First-principles data

Formula	Space group	Case	Method	Result	observed
TaMoRu3Co3	P-4m2	-	WC	N(E) within ~0.2 eV of EF 0.929 states/eV per atom	-
Co5Cu2Ru	Immm	-	LDA (VWN)	N(E) within ~0.2 eV of EF 1.398 states/eV per atom; spin polarization near the Fermi level -43.94 %; max. atomic spin moment ms 1.477 μ_B	-
FeNi3	I4/mmm	in the unit cell of Ni3Sn	OFR2	N(E) within ~0.2 eV of EF 1.074 states/eV per atom; mean magnitude of the group velocity on the Fermi surface 2.375 10⁵ m/s; spin polarization near the Fermi level -68.04 %; max. atomic spin moment ms 3.058 μ_B	unstrained FeNi3 (phase not stated): ordered moment 2.97 μB (for Fe, ordered alloy, order about 0.9 assumed, neutron diffraction)
Hf2Mn	I4/mmm	-	HSEsol+SOC	N(E) within ~0.2 eV of EF 0.875 states/eV per atom; mean magnitude of the group velocity on the Fermi surface 3.216 10⁵ m/s	-